Computed values

1. tetragonal ordered Hf<sub>0.5</sub>Zr<sub>1.5</sub>Au in No. 99: DFT-HSE06 volume 21.0 Å³ per atom